First-principles data

crystal  space group  method  result
intermetallic Nb2IrAl3  P63/mmc  r2SCAN meta-GGA  minimum iridium–aluminum bond distance d_min 2.51 Å; distance between nearest niobium atoms 2.83 Å
C12H18CdN2O6  C2/c  HSE06 hybrid DFT  calculated minimum direct band gap 4.04 eV; calculated fundamental gap including spin–orbit effects 4.04 eV
Rb2HfF6 (rubidium hafnium fluoride)  P-3m1  r2SCAN meta-GGA  effective mass of holes in the a–b plane 21 m₀; m_h* (∥ c) 8.3 m₀
intermetallic La3Mg3PtAu2  P-62m  r2SCAN meta-GGA  Im ε_inter at ħω = 0.5 eV 79; Im ε_inter at ħω = 0.75 eV 48; Im ε_inter at ħω = 1 eV 27; Im ε_inter at ħω = 1.25 eV 19; Im ε_inter at ħω = 1.5 eV 21; Im ε_inter at ħω = 2 eV 14
Na3Ba2PaS6  C2/m  r2SCAN+rVV10  m_h* at 7° from [10−1] 1.2 m₀; hole effective mass along b 1.9 m₀; m_h* at 12° from [101] 2.1 m₀
TiAl  Pnma  r2SCAN meta-GGA  density of states at the Fermi energy 0.47 per eV per atom
Cs2Na(CO3)2  R-3m  r2SCAN meta-GGA  unscreened plasma energy of the conduction electrons 0.49 eV; minimum unscreened plasma energy over polarizations 0.18 eV; first (lowest) plasmon energy 0.37 eV; interband threshold energy E_ib 1.29 eV; width of the transparent window on the high-energy side of the plasmon 0.92 eV; solar absorptance at zero transmittance 92 %
RaPbF6 (radium lead fluoride)  R-3  r2SCAN meta-GGA  E_f -2.9 eV per atom
Au4GaGe (gold gallium germanide)  P4/mmm  r2SCAN meta-GGA  real part of the dielectric constant at a wavelength of 633 nm -18; imaginary relative permittivity (2nk) at 633 nm 7.2
Y4C7 (yttrium carbide)  P21/c  r2SCAN meta-GGA  shear modulus 65.9 GPa; tensile modulus 167 GPa; Poisson ratio 0.26; crystallographic density D_x 4.59 g/cm³; incompressibility K 117 GPa; universal anisotropy index (5G_V/G_R + K_V/K_R − 6) 0.10
CuBe2Cl6 (copper beryllium chloride)  C2/c  r2SCAN+rVV10  effective mass of electrons 13.00 m₀
C4H9FeN2O2S  C2/m  r2SCAN+rVV10  calculated E_g 2.0 eV
CaSn5Se6 (calcium tin selenide)  C2/m  r2SCAN+rVV10  E_f -0.7 eV per atom
KNbPSe5  C2/m  r2SCAN+rVV10  hole effective mass along b 4.8 m₀; hole effective mass at 11° from the a axis 5.3 m₀; hole effective mass m_h* at 11° from the (001) normal 10 m₀
RbTh2Se6  Immm  r2SCAN+rVV10  6d-projected local density of states at the Fermi level per eV per thorium atom 0.009; 5f-projected local density of states at the Fermi level per eV per thorium atom 0.022; 4p-projected local density of states at the Fermi level per eV per selenium atom 0.10
Cs3Rb2TlBr6 (cesium rubidium thallium bromide)  C2/m  r2SCAN+rVV10  Bader volume averaged over Cs sites 40.4 Å^3; Bader volume averaged over Rb sites 29.7 Å^3; Bader volume averaged over Tl sites 35.1 Å^3; Bader volume averaged over Br sites 47.0 Å^3
Sr8MnFe7O24 (strontium manganese iron oxide)  Pm-3m  r2SCAN+U  volume 11 Å^3/atom
Zr4ZnSi  P4/mcc  r2SCAN meta-GGA  density of states at the Fermi energy 0.97 per eV per atom
Hg2RhF8 (mercury rhodium fluoride)  P-1  r2SCAN shifted to the HSE06 gap  RI (long-wavelength limit) 1.82; optical permittivity ε_opt 3.32; index of refraction n for 589 nm light 1.92; birefringence Δn at long wavelengths 0.160; birefringence value (Δn) at λ = 589 nm 0.288; direct optical absorption onset E_onset at 1 μm⁻¹ 2.36 eV
FrCeCdTe3 (francium cerium cadmium telluride)  Cmcm  r2SCAN+rVV10  effective mass of electrons 19.00 m₀
CoCr3Te8  C2/m  r2SCAN+rVV10  average partial charge on cobalt by Bader partitioning 0.20 e; average partial charge on chromium by Bader partitioning 0.91 e; average partial charge on tellurium by Bader partitioning -0.37 e
Fr2MnI5 (francium manganese iodide)  I4mm  HSE06 hybrid DFT  calculated E_g 0.7 eV
Ni7(PO4)6  C2/m  r2SCAN+U  average partial charge on nickel by Bader partitioning 1.49 e; average partial charge on phosphorus by Bader partitioning 3.86 e; average partial charge on oxygen by Bader partitioning -1.40 e
intermetallic La8RuAu5  I-4  r2SCAN meta-GGA  ρλ along the worst axis 34.0 ×10⁻¹⁶ Ω m²